Computed values

compound; case; theory; intrinsic atomic orbital charge on B [e]; intrinsic atomic orbital charge on the HO2 ligand [e]; mean intrinsic atomic orbital charge per hydroxide ligand [e]; intrinsic atomic orbital charge on the most positive H [e]
aqueous [B(HO2)(OH)2]; "trigonal planar, singlet, ligand bound by 1 O, protonated at O; ligand, in any protonation state: peroxide"; ωB97M-V/SMD//B3LYP-D4 with no outer waters; 1.01; -0.38; -0.32; 0.437